Computed values

Li₂SnF₆ [P4₂/mnm], conduction electrons | r²SCAN + SOC | Seebeck coefficient at 600 K (doping 1e+18 per cm³) -554 μV/K | Seebeck coefficient at 600 K (doping 1e+19 per cm³) -357 μV/K | Seebeck coefficient at 600 K (doping 1e+20 per cm³) -172 μV/K | Seebeck coefficient at 600 K (doping 1e+21 per cm³) -45 μV/K
RbFe₂Se₃ [Cmcm], calculated at 600 K | r²SCAN+rVV10 | cubic forces at classical thermal displacements percent of harmonic 30 | four phonon percent of heat carrying phonons scattering 31 | tunnelling percent of conductivity 21
scheelite-type LuVO4 [I41/a] | r2SCAN | electron Frohlich coupling 3.48 | electron polaron binding 231 meV | electron polaron mass 5.5 m_e | hole Frohlich coupling 3.86 | hole polaron binding 258 meV | hole polaron mass 9.7 m_e
SrNb₄O₆ [P4/mmm], calculated at 600 K | r2SCAN | median speed (heat carriers along the worst direction) 1.8 km/s | median lifetime (heat carriers along the worst direction) 2.0 ps
Co₅PtS₈ [F-43m], calculated at 300 K | r2SCAN | median free path (heat carriers) 82 nm | median speed (heat carriers) 2.6 km/s | median lifetime (heat carriers) 25 ps
ZnBe₃Se₄ [P-43m] | r2SCAN | powder d 5.22 pm/V | largest d with pump and harmonic polarised alike 7.13 pm/V | refractive index 2.403 | Miller ratio 0.048 pm/V
Ba₂Ge₅Si₃O₁₈ [P-6], positive charge carriers (holes) | HSE06 + SOC | highest power factor over relaxation time (300 K) 10 ×10¹⁰ W/(m K² s) | highest power factor over relaxation time (600 K) 14 ×10¹⁰ W/(m K² s) | highest power factor over relaxation time (900 K) 15 ×10¹⁰ W/(m K² s)
Ba₃Te₄O₁₁ [P-1], calculated at 300 K | r2SCAN | cubic forces at classical thermal displacements percent of harmonic 18 | four phonon percent of heat carrying phonons scattering 22 | tunnelling percent of conductivity 44
BaPd₂As₂ [I4/mmm] | r2SCAN | rms displacement at 298 K (Ba, c) 0.091 Å | rms displacement at 298 K (Ba, perpendicular to c) 0.087 Å | rms displacement at 298 K (Pd, c) 0.095 Å | rms displacement at 298 K (Pd, perpendicular to c) 0.098 Å | rms displacement at 298 K (As, c) 0.085 Å | rms displacement at 298 K (As, perpendicular to c) 0.091 Å
Y(HCO₂)₃ [R3m] | r2SCAN (remark: signs depend on the cell's orientation) | second-harmonic coefficient (d22) 2.10 pm/V | second-harmonic coefficient (d33) -0.59 pm/V | second-harmonic coefficient (d31) -0.17 pm/V
rock-salt ScN [Fm-3m] | r2SCAN | rms displacement along one axis (N, 0 K) 5.1 pm | rms displacement along one axis (N, 300 K) 6.1 pm | rms displacement along one axis (Sc, 0 K) 3.8 pm | rms displacement along one axis (Sc, 300 K) 5.5 pm
chalcopyrite MgSnAs₂ [I-42d] | HSE06 + SOC | undoped Seebeck coefficient (900 K) -470 μV/K
SrCuScS₃ [Cmcm] | r²SCAN + SOC (remark: The undoped crystal's own electrons and holes change the coefficient by 10 μV/K or more up to 10¹⁸ per cm³ at 900 K, and the second set's often at heavier doping and lower temperature too. Those values hang on the gap, and on giving electrons and holes the same relaxation time. r2SCAN usually makes a gap too narrow. HSE06 gives these bands a gap of 1.88 eV) | undoped conductivity over relaxation time (a, 600 K) 0.00012 ×10¹⁸ per Ω m s | undoped conductivity over relaxation time (a, 900 K) 0.0094 ×10¹⁸ per Ω m s | undoped conductivity over relaxation time (b, 600 K) 3.3e-05 ×10¹⁸ per Ω m s | undoped conductivity over relaxation time (b, 900 K) 0.0025 ×10¹⁸ per Ω m s | undoped conductivity over relaxation time (c, 600 K) 4.5e-05 ×10¹⁸ per Ω m s | undoped conductivity over relaxation time (c, 900 K) 0.0038 ×10¹⁸ per Ω m s
Ca3LaAs3 [P213] | r²SCAN and r²SCAN+rVV10 | static dielectric constant 23
LiNbO3-type ZnGeO₃, conduction electrons | r²SCAN + SOC | Seebeck coefficient at 600 K (doping 1e+18 per cm³) -410 μV/K | Seebeck coefficient at 600 K (doping 1e+19 per cm³) -219 μV/K | Seebeck coefficient at 600 K (doping 1e+20 per cm³) -74 μV/K
Ba₂BiScO₆ [Fm-3m] | r2SCAN | volume 15 Å³/atom